DFT results

PBE+D3(BJ) predicts that Al substituting for Ge (site 3 of 3) in Si3Ge3N8 (Pm) (16.7% Al) (remark: doubtful: the moment doesn't fit the electron count, so bands are partly filled on this k-mesh) has a total spin magnetic moment of the cell of 0.511 μ_B and a maximum atom-resolved spin moment of 0.115 μ_B.
GGA-PBE gives a neutral Cd vacancy in CdZnO2 (P3m1) (36-atom cell) (remark: doubtful: the moment doesn't fit the electron count, so bands are partly filled on this k-mesh) a total spin magnetic moment of the cell of 1.889 μ_B and a maximum atom-resolved spin moment of 0.268 μ_B.